Calculated properties

formula	system	theory	remark	Co-C distance in the transition state (breaking bond) [Å]	magnitude of the transition state's imaginary frequency (rigid slab) [cm-1]	net Bader charge on the adsorbate in the transition state [e]	zero-point correction to the forward barrier [eV]
elementary step Co(CO)3(NO)* ⟶ Co(CO)2(NO)* + CO* on CoSi2(111) (Si termination) precovered with 2.7 N(CH3)2/nm²	A = 1.12 nm²	rev-vdW-DF2	DFT didn't follow the whole path	2.00	54	-1.52	-0.05